Calculations on MgPd2 (Pnma) with DFT (PBEsol) yield a theoretical E_g of 0.00 eV.

With DFT (PBEsol), we obtain for GeLaPdSi (Amm2) a theoretical E_g of 0.00 eV.

With HSE06 hybrid DFT, we obtain for Ba3Ge2O9Si (R-3m) a theoretical E_g of 3.65 eV.

With DFT (PBEsol), we obtain for AlGa2O6Sc (C2/c) a theoretical E_g of 3.11 eV.

Experimentally, Mg2O4Si (forsterite, Pnma) has a band gap of 8.7 eV (300 K, normal-incidence specular reflectance). With PBEsol0, we obtain for Mg2O4Si (P-3m1) a theoretical E_g of 7.46 eV.

With HSE06 hybrid DFT, we obtain for the (110) face of Ni4Rh (I4/m) (4.0-Å-thick slab) a theoretical E_g of 0.00 eV.

Calculations on the (010) face of AgCo3Nb2 (Ama2) (4.1-Å-thick slab) with HSE06 hybrid DFT yield a theoretical E_g of 0.00 eV.

Experimentally, bulk Ag2SnTe3 (phase not stated) has a band gap of 0.08 eV (thermal gap, transport). Calculations on the (010) face of Ag2SnTe3 (Fdd2) (6.8-Å-thick slab) with DFT (PBEsol) yield a theoretical E_g of 0.00 eV.